Task: estimate the DFT-HSE06 result for a defect pair of vanadium replacing silicon and magnesium replacing silicon in 4H-carborundum (4H polytype, charge +1, spin 1, on the hexagonal site of Si and the quasi-cubic site of Si, about Cs symmetry, nucleus: C with 3 Si at 1.85 to 1.86 Å and 1 Mg at 2.16 Å, 3.41 Å from the atom with the most spin).
Answer: isotropic ¹³C hyperfine coupling a 20.2 MHz, axial ¹³C hyperfine coupling b (A∥ = a + 2b) 16.7 MHz, net spin on the atom (in its Voronoi cell) 0.354 electrons, net s spin on the atom (in its PAW sphere) 0.012 electrons and net p spin on the atom (in its PAW sphere) 0.193 electrons

Task: estimate the ωB97M-V/SMD//B3LYP-D4 result for Si–N bond cleavage by F⁻ in the silicon nitride cluster model Si(NH2)2(OH)-NHSiH3 in aqueous solution (6 extra explicit H2O, [etchant] = 1 M, associative pathway) (remark: this method missed its lab check).
Answer: Gibbs energy of the reactant complex relative to the separated reactants (25 °C) 12.0 kJ/mol, Gibbs energy of the first transition state relative to the separated reactants (Si-F forms, 25 °C) 26.7 kJ/mol, Gibbs energy of the first intermediate relative to the separated reactants (adduct, 25 °C) 21.3 kJ/mol, Gibbs energy of the second transition state relative to the separated reactants (H transfer, 25 °C) 51.7 kJ/mol, Gibbs energy of the second intermediate relative to the separated reactants (adduct, 25 °C) 49.3 kJ/mol and Gibbs energy of the product complex relative to the separated reactants (25 °C) -18.3 kJ/mol

Q: What does HISS give for a hydrogen–carbon defect pair (H_i–C_Si) in α-quartz silicon dioxide (P3221, no. 154) (spin state with total moment 1 μB for defect charge 0 and 0 μB for defect charge -1, metastable form of the defect at charge 0) (remark: one charge is never the lowest (negative U); such values missed their lab check)?
A: The emission width at 0 K (hole capture at charge -1) is 0.60 eV.

Task: estimate the RPBE result for Pd diffusion along the coincidence-site-lattice interface between Cu(111) and N-terminated WC-structured TaN(0001) (4:3 surface unit cells, twist angle 30°, in-plane strain in TaN of -0.6% and -0.6%) (remark: the same calculation in r2SCAN missed its lab check; an idealized interface).
Answer: energy of the substitutional Pd above the most stable state of Pd there 0.00 eV and energy of the pair of substitutional Pd and a vacancy on Cu sites above the most stable state of Pd there 0.22 eV

Q: What does r2SCAN+rVV10 give for (Zn, Mo)-codoped GaN in the rocksalt structure (37.5% and 12.5% of cation sites, respectively) (fully relaxed Ga24Zn18Mo6N48 supercell, one special quasi-random structure)?
A: The effective coordination number of Ga is 5.2, the mean bond length of Ga is 2.079 Å, the effective coordination number of Zn is 5.3, the mean bond length of Zn is 2.172 Å, the effective coordination number of Mo is 4.2 and the mean bond length of Mo is 1.935 Å.

Task: estimate the optB88-vdW//rev-vdW-DF2 result for the WSi2(112) surface reaction SiH2Cl2* → SiH2Cl* + Cl* (tetragonal structure, Si-terminated slab, 14.5 at./nm² of preadsorbed Si) (periodic surface cell of 1.24 square nanometres) (remark: the same calculation in rev-vdW-DF2 missed its lab check on clean surfaces' barriers; the surface itself rearranges; the layer rearranges into a lower form than its reference; an adsorbed state may be short-lived; the search may have missed a lower arrangement of the layer).
Answer: activation barrier from the adsorbed reactant 0.57 eV

Task: estimate the DFT-r2SCAN result for boron replacing magnesium (BMg) in B1 magnesia (spin-polarized, total moment 0 μB at charge state +1 and 1 μB at charge state 0) (remark: such energies were too low in their lab check).
Answer: vertical photoionization energy (electron release from charge 0) 2.89 eV and vertical emission energy if radiative (hole capture at charge 0) 2.81 eV

Task: estimate the ωB97M-V//ωB97X-D3(BJ) result for the gas-phase ligand exchange TaHF4 + SiH4 → TaH2F3 + SiH3F.
Answer: Eckart tunneling factor at the highest transition state (100 °C) 1.1, Eckart tunneling factor at the highest transition state (200 °C) 1, Eckart tunneling factor at the highest transition state (300 °C) 1 and Eckart tunneling factor at the highest transition state (400 °C) 1

Task: estimate the rev-vdW-DF2 result for an ordered monolayer of the thiol C11H22S (R-SH → RS* + H*, R = undec-10-enyl, H* on a surface anion) on pristine (10-10) face of GaN (3.04 molecules/nm², 1 per cell) (remark: this kind of calculation missed its lab check; such tilts were far too large).
Answer: tilt of the tails from the surface normal 58 degrees

Q: What does r2SCAN ΔSCF on r2SCAN+rVV10 geometries give for a surface Y atom (bonded to 5 O, and to 2 O of the adsorbate; 1.4 Å below the adsorbate-free surface's top heavy atom) beside reacted hexafluoroacetylacetone (enol) (split into C5HF6O2 (on Y) and H (on O)) on fluorinated (111) face of bixbyite-structured Y2O3 carrying 3.1 bridging fluorine atoms per square nanometer (surface coverage 0.52 nm⁻²) (remark: its lab check passed, but had no case like this; its calibration, in a metal, may not carry over; other products may be lower; less sure for a transition metal in a compound)?
A: The core-level Y 3d5/2 binding energy (from the vacuum level of the adsorbate-free surface, calibrated to one measured line) is 161.46 eV.

Q: What does DD-PBE0 on HSE06 geometries give for a vacancy–gallium defect pair (VSi–GaSi) in zinc-blende Si0.5Ge0.5 (F-43m, no. 216) (an ordered alloy, charge 0, spin 1/2, about C1 symmetry, nucleus: Ge with 2 Si at 2.43 to 2.45 Å and 1 Ga at 2.56 Å, 3.63 Å from the atom with the most spin) (remark: the isotropic part lacks core polarization)?
A: The isotropic ⁷³Ge hyperfine coupling a is -40.5 MHz and the axial ⁷³Ge hyperfine coupling b (A∥ = a + 2b) is -2.27 MHz.

Q: What does harmonic transition-state theory on optB88-vdW//rev-vdW-DF2 give for the reaction of adsorbed cyclo[CCHCHCH(O)CHCH] with adsorbed O to adsorbed cyclo[CCCHCH(O)CHCH] and OH on Ir(100) (remark: the same calculation in rev-vdW-DF2 missed its lab check on barriers; the barrier may be too low, as DFT didn't follow the whole path)?
A: The log10 of the forward rate constant in s⁻¹ (200 °C, per site at unit coverages) is -0.3, the log10 of the forward rate constant in s⁻¹ (300 °C, per site at unit coverages) is 2.0, the log10 of the forward rate constant in s⁻¹ (400 °C, per site at unit coverages) is 3.6 and the log10 of the backward rate constant in s⁻¹ (300 °C, per site at unit coverages) is 1.5.